Computed values

ordered YSc0.5Al0.5N2 (R3m), (11-20) surface plane, 6.5 Å slab
functional: LDA
valence band maximum below the vacuum level: 3.24 eV

umangite (Cu3Se2), (100) surface plane, 9.4 Å slab
functional: PBEsol
average nearest-neighbour interatomic distance: 2.338 Å
film thickness measured between the outermost atomic centers: 9.133 Å
shortest interatomic contact: 2.296 Å